Simulation summary

SnSiO4 (P2) was studied in MACE-MPA-0 (machine-learned potential), where its heat of formation equals -2.22 eV/atom.